Simulation summary

ωB97M-V//ωB97X-D3(BJ) run on gaseous CoHCl, name: chlorohydridocobalt (remark: not checked against measurements) finished: IP_vert = 10.85 eV, IP_ad (cation rearranges during geometry optimization) = 8.47 eV, EA (vertical) = 2.07 eV, EA_adiab = 2.09 eV, VDE of the anion = 2.12 eV